Calculated properties

| formula | symmetry | functional | result |
|---|---|---|---|
| monoclinic Sn2CuPtLa | P21/m, #11 | r²SCAN | states at Fermi level with spin-orbit coupling 0.42 per eV per atom |
| monoclinic PtTa2Te7 | C2/m, #12 | r2SCAN+rVV10 | states at Fermi level with spin-orbit coupling 0.15 per eV per atom |
| orthorhombic BiGaSc4O | Cmcm, #63 | r²SCAN | states at Fermi level with spin-orbit coupling 0.56 per eV per atom |
| rhombohedral Al7Au2Y3 | R-3m, #166 | r²SCAN | states at Fermi level with spin-orbit coupling 0.35 per eV per atom |
| tetragonal AgFe4Hf5 | P4/mmm, #123 | r²SCAN | states at Fermi level with spin-orbit coupling 0.44 per eV per atom |
| CoPt2Cu | R-3m | r²SCAN | states at Fermi level with spin-orbit coupling 0.74 per eV per atom; cohesive energy with spin-orbit coupling 4.81 eV/atom |
| rhombohedral InSb2Se | R3m, #160 | r2SCAN+rVV10 | states at Fermi level with spin-orbit coupling 0.40 per eV per atom |
| orthorhombic Au3Mg5Sr | Cmcm, #63 | r²SCAN | states at Fermi level with spin-orbit coupling 0.43 per eV per atom |
| tetragonal Ir2NdGe2 | P4/nmm, #129 | r²SCAN | states at Fermi level with spin-orbit coupling 0.49 per eV per atom |
| Hf3Zr4TiN8 | R-3m | r²SCAN | states at Fermi level with spin-orbit coupling 0.34 per eV per atom; cohesive energy with spin-orbit coupling 7.12 eV/atom |
| hexagonal AgCuPtMg3Y3 | P-6, #174 | r²SCAN | states at Fermi level with spin-orbit coupling 0.78 per eV per atom |
| rhombohedral Ga4Ir3 | R-3m, #166 | r²SCAN | states at Fermi level with spin-orbit coupling 0.47 per eV per atom |